the gas-phase protolysis Ni(CH2CHCH2)Cp + PH3 → Ni(PH2)Cp + CH3CHCH2 | ωB97X-D3(BJ) | r_H–C (new bond in product 2): 1.10 angstrom | H–C Mayer bond order in the second product (new bond): 0.96
MoO2I2* → MoO2I* + I* on Mo(110) precovered with 3.6 C2H5/nm², lateral cell area: 1.12 nm² | RPBE//rev-vdW-DF2 (remark: the layer rearranges into a higher form than its reference, and a lower one may exist; no saddle, as the path falls straight to the products; the top lies below the separated reactants or products) | E_max(proposed path) − E(adsorbed reactant): -0.17 eV | highest energy on the proposed pathway, relative to the vapor-phase reactant: -2.72 eV
formation of [Ce(CO3)(H2O)7]⁺ and H2O from [Ce(H2O)8]³⁺ and CO3²⁻ in aqueous solution, ligand, in any protonation state: carbonate | r²SCAN-D4/SMD//B3LYP-D4 with 12 explicit outer waters (remark: the same calculation in ωB97M-V/SMD missed its lab check; the method's mean absolute error on like measurements is 2.9 log units; Ce's f orbital was held fixed, which can move it by several kJ/mol) | log10 of the association constant at 25 °C: 10.8
vacancy on the Si site near the interface of HfO2/SiO2 on Si0.75Ge0.25(001) pseudomorphic to Si, 7.3 Å into the Si0.75Ge0.25 from interface 4, the lower (001) face of Si0.75Ge0.25 against SiO2, site bonded to 1 Ge + 3 Si | HISS (remark: one site in one model; a nearby site is lower; a lower state of another sort isn't counted; includes a wider rearrangement of the stack; not converged with the cell's size; the same calculation in HSE06 missed its lab check) | energy of the 0/-1 transition level relative to the valence-band edge of Si0.75Ge0.25: 0.59 eV | energy of the -1/-2 transition level relative to the valence-band edge of Si0.75Ge0.25: 0.92 eV
the gas-phase protolysis Sc(MeCp)3 + CH3OH → Sc(CH3O)(MeCp)2 + MeCpH, MeCpH: 1-methylcyclopentadiene | r²SCAN-D4//ωB97X-D3(BJ) (remark: the same calculation in ωB97M-V missed its lab check on activation energies) | ΔH‡(298 K) relative to separated reactants on the singlet surface: -48.7 kJ/mol
gas-phase metathesis Ni(C3H5)(C5H5) + GeH4 → NiH(C5H5) + GeH3CH2CHCH2 | collision-limit rate theory on PBE0-D3(BJ)//ωB97X-D3(BJ) (remark: not checked against measurements; no saddle was found, and the real rate may be far lower; needs a change of spin, so may be far slower; a second search found a slower path, over a saddle) | upper limit on log10 of the high-pressure limiting rate coefficient in cm³ molecule⁻¹ s⁻¹ for the singlet channel at 100 °C: -20.5 | upper limit on log10 of the high-pressure limiting rate coefficient in cm³ molecule⁻¹ s⁻¹ for the singlet channel at 200 °C: -17.3 | upper limit on log10 of the high-pressure limiting rate coefficient in cm³ molecule⁻¹ s⁻¹ for the singlet channel at 300 °C: -15.2 | upper limit on log10 of the high-pressure limiting rate coefficient in cm³ molecule⁻¹ s⁻¹ for the singlet channel at 400 °C: -13.8
hydrogen interstitial (H_i) in amorphous In-Al oxide with In:Al = 2:1 | DFT (r2SCAN) (remark: a learned potential made the glass; not checked against measurements; the RPA puts such levels lower in energy) | standard deviation across defect sites of the +1/-1 thermodynamic transition level (non-hydride configurations excluded at charge -1): 0.17 eV
W solute at the fcc Ir Σ3 (111)[1-10] STGB (coherent twin), replacing Ir, 3.12 solute atoms per nm² | PBEsol+SOC + Landauer transport (remark: the same calculation in r2SCAN missed its lab check on pure metals' clean boundaries; may not be converged) | impurity-induced excess boundary resistance (resistance × area): 0.186 fΩ m² | area-specific resistance: 0.323 fΩ m² | mean electron reflectivity: 36.9 % | Landauer conductance per unit area: 1.142 ×10¹⁵ S/m²
alpha-Al2O3 (space group R-3c), Y on Al's site next to Zr on Al's site, charge 0, spin 1/2, about C3 symmetry, nucleus: O with 3 Al at 1.83 to 1.98 Å and 1 Zr at 2.05 Å, 2.05 Å from the atom with the most spin, mean of 3 alike | PBEsol on HSE06 geometries (remark: the sign means little, as η is near 1) | ¹⁷O NQCC: 2.52 MHz
H at an interstitial site in amorphous In-Ga-Sn oxide (In:Ga:Sn = 4:1:1 at. ratio), 155-atom supercell, sample 5 | DFT (r2SCAN) (remark: a learned potential made the glass; not checked against measurements) | site-averaged energy over all O sites above the lowest-energy form found, q = +1: 0.96 eV | standard deviation of the O-site energies, all sites, +1 charge state: 0.43 eV
amorphous In-Zn oxide (In:Zn = 2:1), In atom (bonded to 5 O at 2.07 to 2.23 Å) (the lower in coupling of 2 such), defect-free, quenched sample 5 | HSE06 on r²SCAN geometries (remark: such values missed their lab check, which had only other elements; a learned potential made the glass) | nuclear quadrupole interaction constant C_Q(¹¹⁵In): -264 MHz
monoclinic ZrO2 (space group P21/c), Pt on Zr's site, charge -3, spin 1/2, about C1 symmetry, nucleus: Pt with 4 O at 2.02 to 2.33 Å and 1 Zr at 2.79 Å, part of the defect and with the most spin | PBEsol on HSE06 geometries (remark: this charge is never the stable one) | spin density integrated over the atom's Voronoi cell: 0.551 electrons
one additional Ar atom incorporated in an amorphous WN matrix, in one cell, at the most stable site, with nearby atoms N 2.53, N 2.57, W 2.65, N 2.73, N 2.75, W 2.82, N 2.90, W 3.25 Å away, without zero-point energy | DFT (r2SCAN) (remark: not checked against measurements; a learned potential made the glass) | solution energy of argon at the most stable site per atom, w.r.t. Ar gas: 3.90 eV
ordered Ga0.5Al0.5Sb (space group P-4m2, no. 115), interstitial tungsten, alloy with an ordered atomic arrangement | hybrid DFT (HSE06) (remark: a lower state may be missing; this method missed its lab check on levels) | zero-phonon line for electron capture in charge state +1: 0.57 eV | reorganization energy for electron capture by the q = +1 defect: 0.09 eV | PL peak position for radiative electron capture by the +1 charge state: 0.49 eV | FWHM at room temperature of the luminescence from electron capture by a centre of charge +1: 0.16 eV
Na-doped CdTe (F-43m, 9.0×10²⁰ cm⁻³, 6.25% of Cd sites substituted), periodic doping, neutral charge state, lattice vectors held at pristine r2SCAN+rVV10 values, SOC off | DFT (r2SCAN) (remark: the same calculation in HSE06 missed its lab check) | computed dopant-induced band-gap change ΔE_g between host-derived band edges: 0.132 eV
the reaction Rh(EtCp)(chd)* → Rh(chd)* + (EtCp)* on Rh(111) precovered with 10.2 H per nm², 1.57 nm² cell, chd: 1,3-cyclohexadiene | RPBE//rev-vdW-DF2 (remark: DFT didn't follow the whole path; the saddle is mainly another motion than the bond's breaking; the reactant is unbound in this method, so this means little) | forward activation barrier from the adsorbed reactant: 1.19 eV
gaseous Ir(C5Me5)(CO), name: carbonyl(pentamethylcyclopentadienyl)iridium | G0W0@ωB97X-D3(BJ)//ωB97X-D3(BJ) (remark: not checked against measurements; a ground state's spin is unsure) | vertical ionization energy from occupied level 13 (counted from the HOMO, degenerate levels as one): 12.1 eV | vertical ionization energy from occupied level 14 (counted from the HOMO, degenerate levels as one): 12.3 eV | vertical ionization energy from occupied level 15 (counted from the HOMO, degenerate levels as one): 13.1 eV | vertical ionization energy from occupied level 16 (counted from the HOMO, degenerate levels as one): 13.6 eV | vertical ionization energy from occupied level 17 (counted from the HOMO, degenerate levels as one): 14.2 eV | vertical ionization energy from occupied level 18 (counted from the HOMO, degenerate levels as one): 14.6 eV
intact Si-O bond near the Si4O5N2/Si interface on the (001) face, 1.4 Å into the amorphous Si4O5N2 from interface 1, total charge 0, reaction: among the atoms of Si-O + HF, a step that breaks F-H and forms Si-F and O-H | RPBE (remark: one path at one site in one model; a more direct path may be much lower; not checked against measurements) | TS energy referenced to the separated reactants, neutral site and gas-phase HF: 1.86 eV
amorphous In-Ga-Zn oxide (In:Ga:Zn = 4:1:1), O atom (bonded to 2 In and 1 Zn; to 3 In and 1 Zn without the defect; 2.99 Å from the defect) at an O vacancy (charge +2; the missing O was bonded to 2 In and 1 Zn; nearest metals Zn at 1.9 Å, In at 1.9 Å, In at 2.3 Å, In at 3.1 Å and In at 3.2 Å) | HSE06 on r²SCAN geometries (remark: such values missed their lab check; a learned potential made the glass) | ¹⁷O NMR quadrupolar coupling parameter C_Q: -4.73 MHz
reaction Ru(cymene)* → Ru(cyclo[C(C(CH3)2)CHCHC(CH3)CHCH])* + H* on Ru(10-11), cymene: p-cymene | harmonic transition-state theory on optB88-vdW//rev-vdW-DF2 (remark: the same calculation in rev-vdW-DF2 missed its lab check on barriers; an adsorbate's ring lies on the surface, and has nearly left its metal) | base-10 logarithm of the per-site reverse rate constant in s⁻¹ at 300 °C and unit coverages: 1.4
H elimination from the cod ligand, Cu(hfac)(cod)* → Cu(cyclo[CH2CH2CHCHCH2CHCHCH])(hfac)* + H*, on Al-terminated θ-CuAl2(001) at a CH3CH(CH2)CH3 precoverage of 1.6 nm⁻², 1.83 nm² cell, cod: 1,5-cyclooctadiene, hfac: hexafluoroacetylacetonate | optB88-vdW//rev-vdW-DF2 (remark: the same calculation in rev-vdW-DF2 missed its lab check on clean surfaces' barriers; the layer has a lower arrangement that the search missed) | transition-state energy relative to the gas-phase reactant: -2.43 eV
α-cristobalite SiO2(101) with 4.9 single silanols per nm², etch step (*O)2GeF2 + HF(g) + H2O(g) → (*O)GeF3 + *OH + H2O(g) (HF breaking the Ge-O back bond, with H2O as the proton's relay; once the site has reacted with 1 HF; Ge in place of the reacting Si atom), 1.63 nm² cell | transition-state theory on HSE06-D3(BJ)//r²SCAN+rVV10 with a CCSD(T) cluster correction (remark: r2SCAN+rVV10 missed its lab check on barriers; the products lie above the transition state; the saddle may be that of another motion) | log10 of the rate constant in s⁻¹ for passage from the adsorbed state through the TS at 25 °C: -3.8 | log10 of the rate constant in s⁻¹ for passage from the adsorbed state through the TS at 250 °C: 3.3 | log10 of the rate constant in s⁻¹ for passage from the adsorbed state through the TS at 600 °C: 7.2
single Os adatom at a B-type step on Os(0001) | transition-state theory on RPBE with r²SCAN+rVV10's prefactor (remark: the same calculation in r2SCAN+rVV10 missed its lab check on barriers; the prefactor is assumed, and may be tenfold off) | step-down rate per path via exchange with a step-edge atom at 25 °C: 0.00069 s⁻¹ | step-down rate per path via exchange with a step-edge atom at 100 °C: 1.0 s⁻¹ | step-down rate per path via exchange with a step-edge atom at 250 °C: 4100 s⁻¹ | step-down rate per path via exchange with a step-edge atom at 400 °C: 410000 s⁻¹
otherwise hydrogen-covered, 2×1-reconstructed (001) surface of silicon, reaction F* + H* → HF(g) (recombinative desorption) at facing atoms of two dimer rows (Si-F and Si-H), lateral cell size 2.36 nm² | RPBE//r²SCAN+rVV10 (remark: r2SCAN+rVV10 missed its lab check on barriers) | E_a: 3.05 eV | activation barrier for the reverse reaction, starting from the adsorbed products: 0.05 eV | effective activation barrier E_eff (maximum height of any state above any preceding state, desorption included): 3.05 eV
reaction 2 Ni(CH2CHCH2)Cp(g) + 7 [Al(CH3)2Cl]2(g) + 17/2 H2(g) → Ni2Al3(s) + 2 Al(CH2CHCH2)(CH3)2(g) + 2 AlCp(g) + 7 Al(CH3)Cl2(g) + 17 CH4(g) | ωB97M-V with measured sublimation enthalpies and rev-vdW-DF2's formation energy of the solid (remark: this method missed its lab check) | Δ_rH(298 K): -3.06 eV
gallium arsenide GaAs (space group F-43m, no. 216), ordered alloy with Mn substituting for 1 of 8 Ga atoms, neutral Ga7MnAs8 supercell, space group F-43m | DFT (r2SCAN) | mean a-axis lattice parameter in terms of the host cell: 5.678 angstrom | local magnetic moment on Mn: 3.85 μB
bixbyite In2O3 (space group Ia-3, no. 206), defect pair of molybdenum substituting for indium and interstitial fluorine, charge +1, spin 1/2, on the In site with 6 O at a mean 2.19 Å, about C1 symmetry, nucleus: Mo with 6 O at 1.85 to 2.18 Å and 1 F at 2.07 Å, part of the defect and with the most spin | PBEsol on HSE06 geometries (remark: not checked against measurements) | ⁹⁵Mo quadrupolar coupling constant C_Q: -4.57 MHz
beta-Ga2O3 (space group C2/m, no. 12), defect pair of silicon substituting for gallium and the oxygen self-interstitial, charge +1, at a 4-fold site of Ga and a 3-fold site of O, Cs symmetry, local vibrational mode: the highest of 5, mainly a stretch of O-O | DFT (r2SCAN) (remark: its lab check passed, but had no case like this) | vibrational frequency in the harmonic approximation: 1060 cm^-1 | harmonic frequency with the defect's ²⁸Si replaced by ³⁰Si: 1059 cm^-1 | harmonic wavenumber after ¹⁶O → ¹⁸O isotopic substitution of the defect's oxygen: 1033 cm^-1 | harmonic vibrational frequency with one ¹⁶O atom 1.43 Å from the defect's O replaced by ¹⁸O: 1031 cm^-1
wurtzite AlN (space group P63mc), Pt on Al's site, net spin 2 μB at charge -1 and 1 μB at charge -2 | DFT (r2SCAN) (remark: this method missed its lab check) | (-/2-) level relative to the valence band maximum: 3.08 eV | (-/2-) level's depth below the conduction band minimum: 1.83 eV
amorphous multicomponent oxide with In, Ga and Zn cations in a mole ratio of 2:1:2, In atom (bonded to 6 O; 3.92 Å from the defect) at an O vacancy (charge 0; the missing O was bonded to 2 In and 2 Ga; nearest metals In at 1.9 Å, Ga at 2.1 Å, Ga at 2.2 Å, In at 2.4 Å and Zn at 2.9 Å) | HSE06 on r²SCAN geometries (remark: such values missed their lab check, which had only other elements; a learned potential made the glass; it may ionize in a larger cell) | nuclear quadrupole interaction constant C_Q(¹¹⁵In): 116 MHz
clean Ge(001)-2x1, reaction Si2H6(g) → Si2H5* + H* (dissociative adsorption) at neighbouring atoms of two dimers in one row (bare Ge and bare Ge), lateral cell area of 2.56 nm² | transition-state theory on r²SCAN+rVV10 (remark: this method missed its lab check on barriers) | base-10 logarithm of the per-site rate (s⁻¹, per free site) of barrier crossing from the gas at 1 Torr and 300 °C: 1.8 | base-10 logarithm of the per-site rate (s⁻¹, per free site) of barrier crossing from the gas at 1 Torr and 400 °C: 1.7 | base-10 logarithm of the per-site rate (s⁻¹, per free site) of barrier crossing from the gas at 1 Torr and 500 °C: 1.7 | common logarithm of the rate constant in s⁻¹ for the adsorbed reactant to cross the barrier at 300 °C: 8.2 | common logarithm of the rate constant in s⁻¹ for the adsorbed reactant to cross the barrier at 400 °C: 8.6 | common logarithm of the rate constant in s⁻¹ for the adsorbed reactant to cross the barrier at 500 °C: 9.0
perovskite PbTiO3, (110) film at +2% biaxial strain, space group P1 | DFT-PBEsol (remark: not checked against measurements) | strain energy E_strain relative to the zero-stress cell: 92.0 meV per formula unit | ½(σ_11 + σ_22) in the film plane (positive when tensile): 5.4 GPa